{"compound": "EuBe(BF4)F3", "space_group": "#160", "method": "DFT (r2SCAN)", "cell volume per atom [Å³ per atom]": 13}
{"compound": "MnReI6", "space_group": "P-62m", "method": "r2SCAN+U+rVV10", "cell volume per atom [Å³ per atom]": 36}
{"compound": "CsScBr3", "space_group": "#194", "method": "DFT (r2SCAN)", "cell volume per atom [Å³ per atom]": 33}
{"compound": "CsCl-type rhodium aluminide", "method": "DFT (r2SCAN)", "cell volume per atom [Å³ per atom]": 13}
{"compound": "PbFe4S7", "space_group": "#1", "method": "DFT (r2SCAN)", "cell volume per atom [Å³ per atom]": 23}
{"compound": "IrTeBr", "space_group": "#131", "method": "r2SCAN+rVV10", "cell volume per atom [Å³ per atom]": 27}
{"compound": "U4Tc7Ge6", "space_group": "#229", "method": "DFT (PBE)", "cell volume per atom [Å³ per atom]": 17}
{"compound": "Li3Co2TaO6", "space_group": "Fddd", "method": "r2SCAN+U", "cell volume per atom [Å³ per atom]": 9}